Compound & Space group & Case & measured & Functional & Remark & Result \\
\hline
orthorhombic nickel monogermanide & Pnma & (001)-oriented surface, film 8.8 angstroms in thickness & - & DFT-PBE & - & surface energy 1.4 J/m² \\
Tl$_{2}$SbBi & P4/mmm & Se replacing Bi, 1 out of 8 & - & DFT-PBEsol & - & lattice constant a 4.657 Å; lattice constant c 5.328 Å; mean distance from the doped site to its 12 nearest neighbours 3.398 Å; change in volume per atom -1.189 % \\
rock salt barium monoxide & Fm$\bar{3}$m & (001)-oriented surface, film 8.4 angstroms in thickness & BaO (Fm-3m): ionisation energy 5 eV (photoemission threshold) & DFT-r2SCAN & - & ionization energy 3.2 eV \\
PbSnSeTe & R3m & Sb replacing Te, 1 out of 7 & - & DFT-PBEsol & doubtful: the cells may differ in a second way, such as a distortion that only some of them made, so their differences needn't come from the stated change & theoretical gap between filled and empty levels 0.000 eV \\
germanium(IV) sulfide (GeS$_{2}$) & P4$_{2}$/nmc & 2D slab, number of layers: 1 & - & r²SCAN+rVV10 & - & ionization energy 5.9 eV \\
SnPtS2Se2 & C2/m & sheet, 1 layer & - & DFT (LDA) & - & hole mass (harmonic mean over directions) 0.390 m_e \\
Si$_{2}$CGe & Pm & - & - & DFT-PBEsol & - & lattice constant a 5.771 Å; lattice constant b 3.461 Å; lattice constant c 6.132 Å \\
tantalum digermanide (TaGe$_{2}$) & P6$_{2}$22 & - & - & DFT-r2SCAN & - & density of states within about 0.2 eV of the Fermi level 0.358 states/eV per atom \\